DFT results

With r2SCAN+rVV10, we obtain for cesium lead uranium sulfide (Cs2PbUS4) (space group P2/m) a ΔE to next VB (same spin) of 0.30 eV. Calculations on barium cerium iron sulfide (BaCe2FeS5) (space group I4/mcm) with DFT (r2SCAN) yield a ΔE to next VB (same spin) of 0.00 eV and an absolute energy difference between the majority- and minority-spin VBMs of 0.11 eV. Calculations on BaMnO2Br (space group Cmcm) with r2SCAN+U yield a ΔE to next VB (same spin) of 0.08 eV. Calculations on zinc nickel oxide (ZnNi4O8) (space group R-3m) with r2SCAN+U yield a ΔE to next VB (same spin) of 0.46 eV. Calculations on bismuth chromium tungsten oxide (BiCrWO6) (space group P42nm) with r2SCAN+U yield a ΔE to next VB (same spin) of 0.00 eV. With DFT (r2SCAN), we obtain for Ca3IrO6 (space group P21/c) a ΔE to next VB (same spin) of 0.08 eV. With DFT (r2SCAN), we obtain for vanadium(III) sulfide (V2S3) (space group P21/m) a ΔE to next VB (same spin) of 0.19 eV. Calculations on TlMnInBr4 (space group P21/m) with r2SCAN+U+rVV10 yield a ΔE to next VB (same spin) of 0.02 eV. With r2SCAN+U, we obtain for manganese niobium vanadium oxide (MnNbVO6) (space group Cm) a ΔE to next VB (same spin) of 0.72 eV. Calculations on Ca2FeTeO6 (space group P-1) with r2SCAN+U yield a ΔE to next VB (same spin) of 1.05 eV. With DFT (r2SCAN), we obtain for thallium osmium fluoride (Tl3OsF8) (space group P63mc) a ΔE to next VB (same spin) of 0.00 eV. With r2SCAN+U+rVV10, we obtain for silver manganese bromide (AgMnBr3) (space group C2/m) a ΔE to next VB (same spin) of 0.02 eV. With DFT (r2SCAN), we obtain for K2Co2PdSe4 (space group Fmmm) a ΔE to next VB (same spin) of 0.13 eV. Calculations on potassium strontium hexanitrocuprate(II) (K2SrCu(NO2)6) (space group Fmmm) with DFT (r2SCAN) yield a ΔE to next VB (same spin) of 0.22 eV. With DFT (r2SCAN), we obtain for Gd2Hf2O7 (space group Fd-3m) a ΔE to next VB (same spin) of 0.00 eV. Calculations on Ni(BrO4)2·6H2O (space group P-3) with r2SCAN+rVV10 yield a ΔE to next VB (same spin) of 0.00 eV and an absolute energy difference between the majority- and minority-spin VBMs of 0.13 eV.